Computed values

| formula | symmetry | theory | remark | heat of formation [eV per atom] | experimental value |
|---|---|---|---|---|---|
| HgZn₅Se₂Te₄ | P3m1 | r²SCAN | - | -0.55 | - |
| PbSn₃Se₄ | Cmmm | optB88-vdW | - | -0.51 | - |
| A15 Mo3Ge | Pm-3n | r2SCAN+SOC | - | -0.16 | formation enthalpy = -21 kJ/mol |
| Cu₂ZnSnS₂TeSe | Cm | r2SCAN+rVV10 | doubtful: it includes the strain energy of another functional's geometry | -0.46 | - |
| BaPdSb₂ | Cmcm | r²SCAN | - | -0.91 | - |
| Ta₂NbC₃ | P4/nmm | WC | - | -0.71 | - |
| Re₃Al₂Si₄ | C2 | HSE06 | doubtful: it includes the strain energy of another functional's geometry | -0.42 | - |
| ordered In₀.₂Al₀.₈P₀.₆As₀.₄ | Imm2 | PBEsol | - | -0.44 | - |
| In₂SbSe | P4/mmm | HSE06 | - | -0.29 | - |
| Rb₂P₃N₃ | Fmmm | LDA | doubtful: it includes the strain energy of another functional's geometry | 0.02 | - |
| MoVSe4 | P-6m2 | rMS-RPBEl | doubtful: it includes the strain energy of another functional's geometry | -0.62 | - |
| ordered Cd₀.₂Hg₀.₄Zn₀.₄Se | R3m | PET-OMAD-S (machine-learned potential) | - | -0.44 | - |
| In₅SnBi₃Te | P1 | optB86b-vdW | doubtful: it includes the strain energy of another functional's geometry | 0.01 | - |
| ordered Rb₀.₂₅K₀.₅Na₀.₂₅I | P2/m | HSE06 | - | -1.62 | - |
| IrPd₃In₄ | P4/mmm | PBEsol | - | -0.40 | - |
| SrLaRu₂Sn₂ | P4mm | mBEEF | doubtful: it includes the strain energy of another functional's geometry | -0.52 | - |
| PtCuAl₂ | P6̄m2 | r²SCAN | - | -0.46 | - |
| zincblende BeO | - | PBEsol | - | -2.83 | BeO (P63mc): formation enthalpy = -608.6 kJ/mol (298 K) |
| LaCuBN | P4/nmm | PBEsol | - | -0.86 | - |
| Nb₂PtS₄Se₂ | P3m1 | LDA | - | -0.84 | - |
| Ru2SiGe3 | P3m1 | TPSS | - | 0.14 | - |
| Pd₂AuCu | P4/mmm | r2SCAN-L | - | -0.09 | - |
| MgV₂O₂F₈ | C2/m | rVV10 | - | -3.01 | - |
| Ag2CuAl | P2/m | PBEsol | - | -0.04 | - |